DFT results

When a free-standing (-111) slab of monoclinic (P21/c) Hf₀.₅Zr₀.₅O₂ with 5 cation layers (Hf/Zr alternating plane by plane, ε_xx = ε_yy = -1.5%, unpassivated) is calculated with r²SCAN+rVV10 (remark: not checked against measurements), the specific surface energy (mean of both faces, relative to the equally strained crystal) is 1.38 J/m^2, the energy difference ΔE relative to the undeformed monoclinic (P21/c) bulk crystal is 389.7 meV per cation, the energy of the equally strained parent crystal relative to the unstrained bulk monoclinic (P21/c) phase is 21.9 meV per cation and the unsigned vacuum potential jump ΔV_vac between opposite faces is 0.03 eV.

When the band of the wag of SiH2 bonded to I and O (mixed with the bend of OH bonded to Si; one mode per cell) at the reacting site after the step O-H* + SiH2I2 → O-SiH2I* + HI on hydroxylated α-cristobalite SiO₂(101) (single silanols, 4.9 OH/nm²) (slab model with a cell area of 1.6 nm²) is calculated with r²SCAN+rVV10 (remark: not checked against measurements; the product may have lower forms), the IR intensity per cell with the field normal to the surface is 42 km/mol.

We ran ωB97M-V without VV10//ωB97X-D3(BJ) on gaseous ZnEt2(OMe2) (name: (dimethyl ether)diethylzinc) (remark: not checked against measurements) and found that its α_iso (static, electronic) is 16.4 Å^3.

We ran HSE06-D3//r²SCAN+rVV10 on NH(ads) on Si₀.₅Ge₀.₅(100)-(2×1)-H, with two H per dimer, one on each atom (coverage 0.82 per nm², reacted: NH2 (with H from the surface, on Si)) (remark: not checked against measurements; one random arrangement of the alloy; other products may be lower) and found that its ΔE_ads, reactive, from the gas phase (exothermic < 0) is -4.77 eV.

When the addition channel of the gas-phase RuOF₄ + HCl reaction leading to Ru(OH)ClF₄ is calculated with ωB97X-D3(BJ) (remark: a structure keeps a stray imaginary mode; spin-contaminated), the molar activation entropy from infinitely separated reactants along the singlet reaction path at 1 bar and 298 K is -134.7 J/(mol K) and the change in zero-point energy on going from the free reactants to the singlet transition state is -2.2 kJ/mol.

When gaseous NiMe2 (name: dimethylnickel) is calculated with PBE0-D3(BJ)//ωB97X-D3(BJ) (remark: not checked against measurements; the double hybrid and the other functionals disagree; a ground state's spin is unsure), the vertical electron affinity is 1.08 eV.

When the reaction Ru(Me-amd)2(CO)2* → Ru(Me-amd)(CO)2* + Me-amd* on Ru(0001) (Me-amd: N,N'-dimethylacetamidinate) is calculated with harmonic transition-state theory on optB88-vdW//rev-vdW-DF2 (remark: the same calculation in rev-vdW-DF2 missed its lab check on barriers; DFT didn't follow the whole path), the 200 °C forward rate constant, log10(k/s⁻¹) is 11.9, the 300 °C forward rate constant, log10(k/s⁻¹) is 12.1, the 400 °C forward rate constant, log10(k/s⁻¹) is 12.3, the lg(k_rev/s⁻¹) at 300 °C, site-normalised, unit coverages is -2.3 and the log10 of the reactive sticking coefficient at 300 °C is 0.0.

When *NH₂ + *O → *NH + *OH on Co(0001) is calculated with RPBE//rev-vdW-DF2 (remark: not checked against measurements), the energy of reaction with all species adsorbed separately is -0.05 eV.